Simulation summary

## monoclinic CuO in C2/c
r2SCAN+U+rVV10 results
volumetric mass density: 6.41 g cm⁻³
energy relative to competing phases: 5 meV per atom
observed: density 6450 kg/m³ (tenorite)